Calculated properties

compound; space group; theory; volume [Å³/atom]
HfMn₂Sb₂; I4/mmm; SevenNet-0 (machine-learned potential); 19.4